Q: What does PET-OMat-S (machine-learned potential) give for cubic Mn2RuSn [F-43m, #216]?
A: The minimum optical phonon frequency ω_min at the Γ point (imaginary modes negative) is 145.9 1/cm.

Task: estimate the PET-OMat-S (machine-learned potential) result for ZrTa2Rh9 [P-3m1, #164] (+1% uniaxial strain along [11-20]).
Answer: minimum optical phonon frequency ω_min at the Γ point (imaginary modes negative) 91.73 1/cm

Task: estimate the PBEsol result for GaPOS3 [P1, #1] (+1.2% uniaxial strain along [001]).
Answer: minimum optical phonon frequency ω_min at the Γ point (imaginary modes negative) 86.58 1/cm, orientationally averaged electronic relative permittivity ε_r,∞ 4.959 and polarization-averaged long-wavelength refractive index 2.227

Q: What does PET-OMat-S (machine-learned potential) give for SrMoF6 [P312]?
A: The minimum optical phonon frequency ω_min at the Γ point (imaginary modes negative) is 57.86 1/cm.

Q: What does r2SCAN give for indium vanadate-V (-3% biaxial strain in the (001) plane)?
A: The minimum optical phonon frequency ω_min at the Γ point (imaginary modes negative) is 75.46 1/cm, the orientationally averaged electronic relative permittivity ε_r,∞ is 6.226 and the polarization-averaged long-wavelength refractive index is 2.495.

Task: estimate the r2SCAN+D3(BJ) result for PoCl [C2/m, #12] (+0.75% biaxial strain in the (001) plane).
Answer: minimum optical phonon frequency ω_min at the Γ point (imaginary modes negative) 31.57 1/cm

Task: estimate the PBEsol result for ordered Ge0.125Si0.875 [Cm, #8] (-0.8% biaxial strain in the (001) plane).
Answer: minimum optical phonon frequency ω_min at the Γ point (imaginary modes negative) 86.31 1/cm

Task: estimate the vdW-DF result for HgP2 [P63/mmc, #194] (at 8 GPa) (remark: doubtful: it relaxed to a cell whose proportions differ from the given one's by over 8%).
Answer: minimum optical phonon frequency ω_min at the Γ point (imaginary modes negative) 34.33 1/cm

Q: What does MACE-MPA-0 (machine-learned potential) give for YScGa [P4/nmm, #129]?
A: The minimum optical phonon frequency ω_min at the Γ point (imaginary modes negative) is 84.62 1/cm.

Task: estimate the r2SCAN result for OsIn3 [P42/mnm, #136].
Answer: minimum optical phonon frequency ω_min at the Γ point (imaginary modes negative) 50.07 1/cm

Q: What does r2SCAN give for Au3In [I4/mmm, #139]?
A: The minimum optical phonon frequency ω_min at the Γ point (imaginary modes negative) is 39.27 1/cm.

Task: estimate the LDA result for AlB2-type magnesium diboride.
Answer: minimum optical phonon frequency ω_min at the Γ point (imaginary modes negative) 347.4 1/cm

Task: estimate the HSE06 result for Ti3Pt4 [I4/mmm, #139].
Answer: minimum optical phonon frequency ω_min at the Γ point (imaginary modes negative) 66.04 1/cm

Q: What does PBEsol give for MgCu2Zn4 [I4/mmm, #139]?
A: The minimum optical phonon frequency ω_min at the Γ point (imaginary modes negative) is 82.23 1/cm, the basal-plane ρ_e-ph at 300 K is 7.487 μΩ-cm, the ρ_c (phonon-limited, 300 K) is 11.34 μΩ-cm, the total EPC strength λ is 0.391 and the mean free path l_e of conduction electrons at 300 K is 12.66 nm.

Task: estimate the r2SCAN result for SnGe5 [P3m1, #156] (at 4.5 GPa).
Answer: minimum optical phonon frequency ω_min at the Γ point (imaginary modes negative) 45.29 1/cm

Task: estimate the GFN1-xTB (tight binding) result for B7NP6 [R3, #146].
Answer: minimum optical phonon frequency ω_min at the Γ point (imaginary modes negative) 274.1 1/cm

Q: What does PET-OMat-S (machine-learned potential) give for MgZnPb2As4 [I-4, #82]?
A: The minimum optical phonon frequency ω_min at the Γ point (imaginary modes negative) is 45.23 1/cm.

Q: What does GAM give for ordered CdSe0.5Te0.5 [P3m1, #156]?
A: The minimum optical phonon frequency ω_min at the Γ point (imaginary modes negative) is 14.05 1/cm.

Task: estimate the MACE-MPA-0 (machine-learned potential) result for CoSi (cobalt monosilicide) [Pnma, #62] (-2.4% biaxial strain in the (001) plane).
Answer: minimum optical phonon frequency ω_min at the Γ point (imaginary modes negative) 149.0 1/cm

Q: What does SevenNet-0 (machine-learned potential) give for SnSi5C4Ge2 [P3m1]?
A: The minimum optical phonon frequency ω_min at the Γ point (imaginary modes negative) is 44.66 1/cm.

Task: estimate the PET-OMAD-S (machine-learned potential) result for NaRbTeSe [P3m1, #156].
Answer: minimum optical phonon frequency ω_min at the Γ point (imaginary modes negative) -33.04 1/cm

Task: estimate the r2SCAN result for YInO3 (yttrium indium oxide) [Pna21, #33] (on the lattice of BiInO3).
Answer: minimum optical phonon frequency ω_min at the Γ point (imaginary modes negative) 85.75 1/cm, orientationally averaged electronic relative permittivity ε_r,∞ 4.364 and polarization-averaged long-wavelength refractive index 2.089

Task: estimate the SevenNet-l3i5+D3(BJ) (machine-learned potential) result for CdGeTeO6 [P312, #149].
Answer: minimum optical phonon frequency ω_min at the Γ point (imaginary modes negative) 116.3 1/cm

Task: estimate the CHGNet 0.3.0 (machine-learned potential) result for WMoSn [I4/mmm] (-0.5% biaxial strain in the (001) plane) (remark: doubtful: it relaxed to a cell whose proportions differ from the given one's by over 8%).
Answer: minimum optical phonon frequency ω_min at the Γ point (imaginary modes negative) 36.01 1/cm